Calculated properties

Compound	Space group	System	Functional	Remark	Result
amorphous Al2O3 with 7.2 OH per nm²	-	reaction O-H* + WCl5 → O-WCl4* + HCl, 1.11 nm² cell, gas at 10 Pa	transition-state theory on r2SCAN+rVV10	this method missed its lab check on sticking probabilities; a lower path may exist; one patch of a glass that a learned potential made; the slab has a lower form; with estimated vibrations	log10(k_rev/s⁻¹) at 250 °C 5.8; log10 of the reaction probability per impingement at T = 250 °C 0.0
2H-tungsten disulphide	P6_3/mmc, No. 194	Ru_i center	DD-RSH-CAM	-	nearest-neighbour distance dNN of Ru (neighbour: S), charge +2 2.39 angstrom; nearest-neighbour distance dNN of Ru (neighbour: S), charge +1 2.24 angstrom; nearest-neighbour distance dNN of Ru (neighbour: S), charge 0 2.21 angstrom; nearest-neighbour distance dNN of Ru (neighbour: S), charge -1 2.18 angstrom; nearest-neighbour distance dNN of Ru (neighbour: S), charge -2 2.17 angstrom
α-silicon nitride	-	As_N center, on the 6c site with 3 Si neighbours at a mean 1.73 Å	DD-RSH-CAM	the carriers may be the host's own; a charge may not be stable	trap level Et − Ev (4+/2+) 0.54 eV; trap depth Ec − Et (4+/2+) 6.71 eV
the aqueous cleavage of the Ge-Ge bond of GeH(GeH3)(SiH3)-GeH3 (a cluster model of SiGe) by water	-	3 further explicit waters, in pure water, direct path with no adduct	ωB97M-V/SMD//B3LYP-D4	this method missed its lab check; the change with temperature is unreliable; a lower path may exist; ωB97M-V's barriers for Ge and SiGe are far above those from measured etch rates	Gibbs energy of activation at 80 °C taken as the largest increase from the reactants or any preceding minimum 181.6 kJ mol⁻¹; log10(k_Eyring/s⁻¹) per bond at 80 °C in pure water -14.0; Gibbs energy of activation at 160 °C taken as the largest increase from the reactants or any preceding minimum 191.8 kJ mol⁻¹; log10(k_Eyring/s⁻¹) per bond at 160 °C in pure water -10.2
splitting of chemisorbed SiF3N(CH3)2 into adsorbed SiF2N(CH3)2 and a fluorine adatom on Si-terminated WSi2(112) with the tetragonal structure	-	-	RPBE//rev-vdW-DF2	the saddle has no imaginary mode on a rigid slab	transition-state energy relative to the gas-phase reactant 0.95 eV
TiN(100) + 2.8 O/nm² (adsorbed on the bare surface)	-	0.71 nm² cell	r2SCAN+rVV10	a rebuilt layer, which a real surface needn't reach	number of back bonds broken in the simulation cell 2
gas-phase ion-pair formation e⁻ + ZrCp(OH)2 → Zr(OH)2⁺ + Cp⁻ + e⁻	-	-	B2GP-PLYP-D3(BJ)//ωB97X-D3(BJ)	not checked against measurements	0 K thermochemical threshold energy 9.03 eV
an O vacancy near the interface of amorphous Al2O3 on amorphous InGaZnO4	-	5.1 Å into the amorphous Al2O3 from interface 2, total charge 0, reaction: the O vacancy + H2 → 2 H on its cations	RPBE	one path at one site in one model; not checked against measurements	forward activation energy 0.65 eV; reverse reaction barrier 1.53 eV; energy change of the reaction (products minus reactants) -0.88 eV
the gas-phase reaction WOBr4 + NH3 → WOBr3(NH2) + HBr	-	-	PBE0-D3(BJ)	not checked against measurements	reaction enthalpy at 298 K 27.0 kJ mol⁻¹; entropy of reaction, ΔS_rxn (T = 298 K, P = 1 bar) 15 J/(mol K)
polar orthorhombic (Pca21) ZrO2 with Al on 6.25% of the cation sites and compensating vacancies on 1.56% of the O sites	-	(111) film at +2% biaxial strain, one quasi-random Zr30Al2O63 cell, single domain, axis 1 the long one and 3 along the polarization as counted from fluorite	r2SCAN+rVV10	the polar phase is strongly distorted; functionals disagree widely	clamped-ion contribution to the piezoelectric constant e33 0.51 C/m2; ionic contribution to the piezoelectric coefficient e33 -1.91 C/m2
α-cristobalite SiO2(101) with 4.9 single silanols per nm²	-	reaction O-[C3H9Si]* + Ru(EtCp)2 → O-Ru(EtCp)* + [C3H9Si]EtCp (Ru(EtCp)2 = bis(ethylcyclopentadienyl)ruthenium) at a full inhibitor layer of (dimethylamino)trimethylsilane (bound by SiMe3(NMe2) + H* → SiC3H9* + C2H7N; 2.5 per nm²), less one molecule per cell,, 1.63 nm² cell	ωB97M-V//r2SCAN+rVV10	not checked against measurements; a higher saddle may lie on the way; from a constrained structure, not a true saddle	ΔE‡ relative to the separated reactants 2.92 eV; activation barrier from the adsorbed state 3.85 eV
LaRhGe3	I4mm	r2SCAN structure	LAK + Boltzmann transport with a constant relaxation time	the same calculation in r2SCAN missed its lab check on Hall coefficients for a constant mean free path	low-field Hall coefficient R0 for H ∥ a at T = 295 K 2.26 ×10⁻¹⁰ m³/C; ordinary weak-field Hall coefficient at 295 K with the field along the c axis (negative for electron-like carriers) 5.03 ×10⁻¹⁰ m³/C; ordinary Hall effect (OHE) coefficient averaged over orientations at 295 K (weak field, negative for electrons) 3.18 ×10⁻¹⁰ m³/C
tetragonal palladium(II) oxide	P4_2/mmc, No. 131	-	r2SCAN + Boltzmann transport with electron-phonon scattering	this method missed its lab check on Hall coefficients for a constant mean free path; it has a gap, or nearly one, in some functional, so may be no metal	low-field Hall coefficient R0 for H ∥ a at T = 295 K -2.81 ×10⁻¹⁰ m³/C; ordinary weak-field Hall coefficient at 295 K with the field along the c axis (negative for electron-like carriers) 60.6 ×10⁻¹⁰ m³/C; ordinary Hall effect (OHE) coefficient averaged over orientations at 295 K (weak field, negative for electrons) 18.3 ×10⁻¹⁰ m³/C; lattice-scattering-limited Hall mobility at 295 K based on averages over directions 60 cm²/Vs
isolated Co⁰–Lu⁰ atom pair	-	lowest electronic state found, the interaction energy over the bare nuclei's repulsion	scalar-relativistic r2SCAN	not checked against measurements; r2SCAN's free Co atom has a configuration that isn't the lowest in CCSD(T)	screening function at r = 1.6 Å 7.49e-05; screening function at r = 1.8 Å -0.000104; screening function at r = 2 Å -0.000157
otherwise H-covered Si(001)-2×1 with unrebonded SB steps	-	reaction AsH2C(CH3)3(g) → AsHC(CH3)3* + H* (dissociative adsorption) at two neighbouring atoms of a step's edge (bare Si and bare Si), 4.73 nm² cell	r2SCAN+rVV10	-	r(As-Si), bond formed, in the product geometry 2.39 angstrom; r(H-Si), bond formed, in the product geometry 1.49 angstrom
H3O⁺-assisted HF attack on SiH3–OSiH3 (molecular model of hydrogen silsesquioxane) in water with cleavage of the Si–O bond	-	3 further explicit waters, etchant at 1 mol/L, its parts already together, associative path	ωB97M-V/C-PCM//B3LYP-D4	this method missed its lab check	ΔG of the reactant complex vs. separated reactants (25 °C) 39.9 kJ mol⁻¹; free energy of intermediate 1 (adduct) at 25 °C with respect to the separated reactants 65.8 kJ mol⁻¹; ΔG(IM2) relative to isolated reactants (adduct, T = 25 °C) 27.6 kJ mol⁻¹; Gibbs energy ΔG of the post-reactive complex relative to the reactants at infinite separation (25 °C) 18.4 kJ mol⁻¹
H2O* dissociation to OH* + H* at the (110) surface of tungsten	-	-	rev-vdW-DF2	not checked against measurements	ΔrE for separately adsorbed species -1.32 eV
product complex (PC) for the ligand exchange SiF4(g) + Zn(C2H5)2(g) → SiF3CH2CH3(g) + Zn(C2H5)F(g)	-	singlet	PW6B95-D3(BJ)//ωB97X-D3(BJ)	not checked against measurements	298 K enthalpy referenced to the isolated reactants -22.0 kJ mol⁻¹
Si-terminated IrSi(011) surface with one Si atom at 2.7 Å depth replaced by W	-	axes b < a < c	BEEF-vdW on rescaled rev-vdW-DF2 geometries	the same calculation in rev-vdW-DF2 missed its lab check on pure metals; a whole plane shifted sideways, so it may depend on the slab's size	E_sub (W replacing Si, solid W and Si as references) 2.02 eV
α-beryllia	-	Zr_Be center	r2SCAN	-	nearest-neighbour distance dNN of Zr (neighbour: O), charge -1 2.03 angstrom; Zr dopant offset from the lattice site at q = -1 0.48 angstrom; nearest-neighbour distance dNN of Zr (neighbour: O), charge -2 2.05 angstrom; Zr dopant offset from the lattice site at q = -2 0.51 angstrom; nearest-neighbour distance dNN of Zr (neighbour: O), charge -4 2.04 angstrom; Zr dopant offset from the lattice site at q = -4 0.38 angstrom
amorphous LaAlO3	-	reaction La-O + NH3 → La-NH2 + H-O of one molecule with one La-O bond, at one 2.79 Å bond picked for a low transition state, with the attacked La bonded to 6 O, and the leaving O to 4 La at angles of 87°, 127° and 130° to the bond	rev-vdW-DF2 on r2SCAN+rVV10 geometries	the same calculation in r2SCAN+rVV10 missed its lab check on reaction energies; a learned potential made the glass; other bonds change too; the search is unsure in glasses with a metal; the attacked bond doesn't fully break	ΔE_rxn (vs. free molecule + empty glass, negative = favourable) -0.27 eV
interstitial H in amorphous InGaZnO4 (cooling rate of 3 × 10¹² K/s)	-	mean over sites	HSE06 (relaxed in HSE06) + transition-state theory with r2SCAN prefactors	a learned potential made the glass; not checked against measurements; in r2SCAN it would probably ionise first at some sites	lg(k/s⁻¹) for the lowest-barrier H jump from metal to metal at 100 °C in charge state -1 3.7; lg(k/s⁻¹) for the lowest-barrier H jump from metal to metal at 250 °C in charge state -1 6.4; lg(k/s⁻¹) for the lowest-barrier H jump from metal to metal at 400 °C in charge state -1 7.8
thermal ALD of Ir on Ir(211) from Ir(CH2CHCH2)3, then O3, then H2	-	doses: 10 Pa for 2 s then 100 Pa for 10 s then 100 Pa for 10 s, with 5 s purges	a mean-field microkinetic model on optB88-vdW//rev-vdW-DF2 (worse than guessing on published processes)	this model missed its lab check; every site acts as a step edge in the model; the precursor already loosens a ligand as it lands; the model has no sink for the precursor's carbon, so any that stays limits growth; the window has gaps; near this end, growth that counts as self-limited may still rise with the dose	T_low of the atomic layer deposition window, scanned from 50 to 400 °C 100 °C
reaction AlCl3* → AlCl2* + Cl* on Al/Ni-terminated NiAl(110) precovered with 7.5 Cl per nm²	-	0.94 nm² cell	harmonic transition-state theory on optB88-vdW//rev-vdW-DF2	the same calculation in rev-vdW-DF2 missed its lab check on clean surfaces' barriers; the barrier may be too high, as the path starts above the reactants' lowest state; the saddle has no imaginary mode on a rigid slab; any barrier to entering the layer is left out; may be too fast, as any rise to the separated fragments isn't counted	log10 γ (reaction probability per gas-phase collision with the surface, no blocking by the layer, 300 °C) -8.4